DFT results

compound & space group & system & functional & remark & total magnetization of the cell [μ_B] & largest single-site spin moment (m$_{max}$) [μ_B] \\
\hline
trigonal Ti$_{3}$Sr$_{2}$BaO$_{9}$ & No. 164 & F atom occupying an O lattice site (site 2 of 2), 1 out of 18 & r²SCAN & doubtful & 0.129 & 0.044 \\